Computed values

Calculations on Sc₂PdAuGa₄ intermetallic (Amm2) with r2SCAN meta-GGA yield an elastic constant (C44) of 45.4 GPa, an elastic constant (C55) of 71.1 GPa and an elastic constant (C66) of 81.6 GPa. Calculations on La2YFeBi (P4/mmm) with r²SCAN+rVV10 yield an elastic constant (C11) of 109 GPa, an elastic constant (C12) of 31.0 GPa, an elastic constant (C13) of 38.1 GPa, an elastic constant (C33) of 93.8 GPa, an elastic constant (C44) of 43.7 GPa and an elastic constant (C66) of 37.5 GPa. With r²SCAN+rVV10, we obtain for C₈H₈HoNO₉ (P-1) an elastic constant (C44) of 23.9 GPa, an elastic constant (C55) of 21.4 GPa, an elastic constant (C66) of 21.2 GPa, an elastic constant (C14) of -0.4 GPa, an elastic constant (C15) of 12.5 GPa and an elastic constant (C16) of 20.2 GPa. Calculations on potassium thulium sulfide (KTmS₂) (R-3m) with r2SCAN meta-GGA yield an elastic constant (C11) of 105 GPa, an elastic constant (C12) of 26.8 GPa, an elastic constant (C13) of 26.2 GPa, an elastic constant (C33) of 83.5 GPa, an elastic constant (C44) of 30.7 GPa and an elastic constant (C14) of 10.2 GPa. Calculations on Sr₄P₂O (Cmce) with r²SCAN+rVV10 yield an elastic constant (C11) of 102 GPa, an elastic constant (C12) of 26.1 GPa, an elastic constant (C13) of 39.3 GPa, an elastic constant (C22) of 101 GPa, an elastic constant (C23) of 43.0 GPa and an elastic constant (C33) of 69.4 GPa. With r²SCAN+U, we obtain for Sr2CrVO6 (Fm-3m) an elastic constant (C11) of 326 GPa, an elastic constant (C12) of 115 GPa and an elastic constant (C44) of 122 GPa. Calculations on IrSi (P21/c) with r2SCAN meta-GGA yield an elastic constant (C44) of 110 GPa, an elastic constant (C55) of 127 GPa, an elastic constant (C66) of 147 GPa, an elastic constant (C15) of 18.7 GPa, an elastic constant (C25) of 25.1 GPa and an elastic constant (C35) of -10.3 GPa. With r²SCAN+rVV10, we obtain for C₈HCsN₄O₂ (P-1) an elastic constant (C11) of 29.3 GPa, an elastic constant (C12) of 15.9 GPa, an elastic constant (C13) of 12.3 GPa, an elastic constant (C22) of 17.8 GPa, an elastic constant (C23) of 11.7 GPa and an elastic constant (C33) of 37.7 GPa. With r²SCAN+rVV10, we obtain for La₆AsP₂Te₃ (C2/m) an elastic constant (C11) of 152 GPa, an elastic constant (C12) of 22.5 GPa, an elastic constant (C13) of 29.3 GPa, an elastic constant (C22) of 116 GPa, an elastic constant (C23) of 64.3 GPa and an elastic constant (C33) of 109 GPa. With r²SCAN+rVV10, we obtain for Sn(BF₄)F (Cc) an elastic constant (C44) of 6.9 GPa, an elastic constant (C55) of 13.2 GPa, an elastic constant (C66) of 15.3 GPa, an elastic constant (C15) of -7.8 GPa, an elastic constant (C25) of 1.6 GPa and an elastic constant (C35) of -4.1 GPa. With r2SCAN meta-GGA, we obtain for Hf₄CS₅ (C2/m) an elastic constant (C46) of -9.1 GPa. Calculations on BaBi2 (P21/m) with r²SCAN+rVV10 yield an elastic constant (C44) of 20.3 GPa, an elastic constant (C55) of 18.5 GPa, an elastic constant (C66) of 27.4 GPa, an elastic constant (C15) of -3.0 GPa, an elastic constant (C25) of -0.6 GPa and an elastic constant (C35) of 0.6 GPa.